Computed values

amorphous InGaZnO4 of low density (5.24 g/cm³), H atom (neighbours Ga at 1.59 Å (which has 4 O); nearest O at 2.83 and 2.85 Å) at an O vacancy holding one H (charge 0; as H on metal; the missing O was bonded to 2 Ga and 1 Zn; nearest metals Ga at 1.8 Å, Ga at 2.0 Å, Zn at 2.3 Å, In at 3.4 Å and In at 3.9 Å) | r²SCAN (remark: a learned potential made the glass; it may ionize in a larger cell; this form is never the stable one in HSE06) | net s spin on the atom (in its PAW sphere) 0.017 electrons